Simulation summary

1. CoZn4O5 in P3m1: r²SCAN+U electron band mass 0.25 m_e
2. TlAcOBr2 in P4/nmm: r²SCAN+rVV10 electron band mass 0.40 m_e
3. CuScSnTe2Se in Cmcm: r²SCAN electron band mass 0.66 m_e
4. Np2LiRb2Se6 in C2/m: r²SCAN+rVV10 electron band mass 3.50 m_e
5. CdAgRbSe2 in Cmme: r²SCAN+rVV10 electron band mass 0.27 m_e
6. IrRuSrO6 in P312: r²SCAN electron band mass 3.40 m_e
7. V3BaO8 in P-1: r²SCAN+U electron band mass 4.50 m_e
8. K2ZrB2O6 in R-3m: r²SCAN electron band mass 1.20 m_e